Q: What does DFT (PBEsol) give for ZrMoC2 (#187)?
A: The DOS near EF (about ±0.2 eV) is 0.200 states/eV per atom, the Fermi-surface average of vF is 4.361 10⁵ m/s, the G_VRH is 147.3 GPa, the Young's modulus E in the Hill approximation is 378.6 GPa, the C11 is 508.1 GPa and the C12 is 191.8 GPa.

Task: estimate the DFT (PBEsol) result for MgNi2Sb (Fm-3m) (remark: doubtful: differences from other cells or methods may come from unequal k-meshes, smearings or other settings).
Answer: G_VRH 46.94 GPa, Young's modulus E in the Hill approximation 125.5 GPa, C11 159.4 GPa, C12 112.7 GPa and C44 74.71 GPa